Simulation summary

transition-state theory on r2SCAN+rVV10 run on dehydrated amorphous SiO2 with 1.4 free OH groups per nm² and strained, exposed Si atoms, reaction O-H* + Ru(tmm)(CO)3 → O-Ru(CO)3(tmm·H)* (Ru(tmm)(CO)3 = tricarbonyl(trimethylenemethane)ruthenium) at a full inhibitor layer of aniline (bound by aniline → C6H6N* + H*; 1.4 per nm²), less one molecule per cell,, cell footprint 1.45 nm², gas pressure set to 10 Pa (remark: not checked against measurements; one patch of a glass that a learned potential made; the product can fall back, so it assumes a further step that takes 1 s; the slab has a lower form; with estimated vibrations) finished: log10 of the net rate per site in s⁻¹, ignoring competing reactions (150 °C) = -6.3, log10 of the net rate per site in s⁻¹, ignoring competing reactions (250 °C) = -5.9, log10 of the net rate per site in s⁻¹, ignoring competing reactions (350 °C) = -7.1